At the r2SCAN meta-GGA level, the (01-12) surface plane of NASICON-type SrMo2(PO4)3 (outermost layer a half layer of Sr, subsurface O) shows a vacuum work function of 4.78 eV.
According to r2SCAN with HSE06 band edges, P_Ge in BaGe2 in Pnma, no. 62 (4c site at fractional coordinates (0.2, 0.25, 0.46), growth optimized for forming this defect) (remark: further charges may be stable) has an E_f(q = +1, E_F = E_VBM) of -0.11 eV and an E_f(q = -1, E_F = E_VBM) of 1.70 eV.